DFT results

Fe<sub>6</sub>Al<sub>2</sub>N (iron aluminum nitride) (P4/mmm) was studied in PBEsol+DMFT, where its computed band gap equals 0.00 eV.